Crystal, Symmetry, System, Method, Remark, Specific surface energy [J/m^2], experiment
GaBP₂, P-4m2, "(100) face, 5.3 Å thick film", PBE, -, 0.98, -
rhombohedral Bi, R-3m, "(10-11) face, 14.8 Å thick film", SevenNet-0 (machine-learned potential), -, 0.19, Bi (phase not stated): mean surface energy = 0.55 J/m² (523 K)
In4AlP3Sb2, R3m, "(010) surface, 8.6 Å film", PBEsol, -, 0.54, -
α-cristobalite SiO2, P41212, "(001) surface, 8.9 Å film", WC, doubtful: it includes the strain energy of another functional's geometry, 1.97, SiO2 (phase not stated): mean surface energy = 0.287 J/m² (surface free energy in vacuo)
Fe2GaAs, P21, "(100) surface, 9.1 Å film", PET-OMat-S (machine-learned potential), -, 1.21, -
Pb₅S₄Te, I4/m, "(110) face, 20.1 Å thick film", PBE, doubtful: it includes the strain energy of another functional's geometry, 0.31, -
PtK₂F₆, P-3m1, "(10-10) face, 5.1 Å thick film", PET-MAD-S 1.6 (machine-learned potential), -, 0.30, -
Zr₂HfS₆, P-3m1, "(11-20) face, 9.4 Å thick film", PBEsol, -, 0.17, -
TaNb2N3, P-62m, "(10-10) surface, 4.5 Å film", r²SCAN+rVV10, doubtful: it includes the strain energy of another functional's geometry, 3.06, -
TaHf₂C₃, I4/mmm, "(001) face, 6.9 Å thick film", MACE-MPA-0 (machine-learned potential), -, 2.08, -
2H-AlP, -, "(10-10) face, 6.7 Å thick film", LAK, doubtful: it includes the strain energy of another functional's geometry, 0.94, -
Ba2LaNbO6, C2/m, "(010) surface, 6.1 Å film", PET-MAD-S 1.6+D3(BJ) (machine-learned potential), -, 1.19, -